Calculated properties

Sr2Rh5Ge4 (space group Fmmm, No. 69), neutral Ge vacancy defect, 33 atoms/cell by r2SCAN → average outward displacement of the defect's nearest neighbors 0.001 Å, maximum atomic displacement in the host lattice 0.142 Å
Cd6S4SeTe (space group R3), neutral Cd vacancy (next to 4 S), 24-atom cell by r2SCAN → average outward displacement of the defect's nearest neighbors 0.031 Å, maximum atomic displacement in the host lattice 0.112 Å
Au2Cu2SnSb (space group I4mm, No. 107), neutral Sn-on-Sb antisite defect, 30 atoms/cell by r2SCAN → average outward displacement of the defect's nearest neighbors -0.019 Å, maximum atomic displacement in the host lattice 0.057 Å
La2Ir3RhGe4 (space group P-4m2, No. 115), neutral Ge vacancy defect (site 3 of 3), 30 atoms/cell by r2SCAN → average outward displacement of the defect's nearest neighbors 0.024 Å, maximum atomic displacement in the host lattice 0.241 Å
La6TaO12 (space group R-3, No. 148), neutral O vacancy defect (next to 4 La), 38 atoms/cell by r2SCAN → average outward displacement of the defect's nearest neighbors 0.167 Å, maximum atomic displacement in the host lattice 0.257 Å
K2YBiS4 (space group P2/m, No. 10), neutral K vacancy defect (site 1 of 2), 32 atoms/cell by r2SCAN → average outward displacement of the defect's nearest neighbors 0.048 Å, maximum atomic displacement in the host lattice 0.096 Å
CaYPd6 (space group P-6m2, No. 187), neutral Y vacancy defect, 48 atoms/cell by r2SCAN → average outward displacement of the defect's nearest neighbors -0.077 Å, maximum atomic displacement in the host lattice 0.110 Å
MnFe6CoB4 (space group Cmm2), neutral Co-on-Fe antisite (next to 4 B, 1 Co, 7 Fe and 3 Mn), 36-atom cell by r2SCAN → average outward displacement of the defect's nearest neighbors -0.003 Å, maximum atomic displacement in the host lattice 0.033 Å